CuSeO₃ (Pbca, orthorhombic) by r2SCAN+U => density 4.91 g/cm³, energy above competing phases -7 meV/atom
RhTi₃Hf₂Sb₃ (P6₃/mcm, hexagonal) by GGA-PBEsol => density 9.65 g/cm³, energy above competing phases 143 meV/atom, states at Fermi level 0.96 per eV per atom
Co₈Fe₄Mn₃Ge (Pm3̄m, cubic), start: PBEsol by G₀W₀@PBEsol => lifetime of electrons at 2 eV by G0W0 from PBEsol 4.3 fs, inelastic mean free path of electrons at 2 eV by G0W0 from PBEsol 1.2 nm, lifetime of holes at 2 eV by G0W0 from PBEsol 5.2 fs, inelastic mean free path of holes at 2 eV by G0W0 from PBEsol 0.6 nm, inelastic mean free path of electrons at 5 eV by G0W0 from PBEsol 0.8 nm, ratio of majority to minority electrons' paths at 2 eV by G0W0 from PBEsol 20.4
WTiC₂ (R3̄m, rhombohedral) by GGA-PBEsol => bulk modulus 329 GPa
Ca₂O₂F₂ (P1̄, triclinic) by r2SCAN+rVV10 => magnetic moment 0.00 μB/atom
Zr3Ti2Ir3 (P63/mcm) by r²SCAN => logarithmic mean energy of the phonons that couple in r2SCAN 13.6 meV, London penetration depth without defects in r2SCAN 98 nm, coherence length without defects in r2SCAN 64 nm, spread of the superconducting gap over the Fermi surface in r2SCAN 44 %, product of λ and the phonons' mean square energy in r2SCAN 183 meV²
alpha-MoHg₂O₄ (C2/c, monoclinic) by r2SCAN+rVV10 => bulk modulus 68 GPa
V₂NH (P3̄m1, trigonal) by GGA-PBEsol => volume 8.0 Å³/atom
cinnabar HgTe (P3121), temperature: 300, bands: hse06, carriers: holes, doping: 19 by perturbation theory (r2SCAN) => electronic permittivity, as AMSET was given it 14.6
CeInNSe2 (R-3m) by HSE => calculated least direct gap 1.87 eV
CaAs₂O₆ (Pnma, orthorhombic) by r²SCAN => formation energy -1.79 eV/atom
CaNd3Sc4Te8 (P-3m1) by r²SCAN => bulk modulus 60 GPa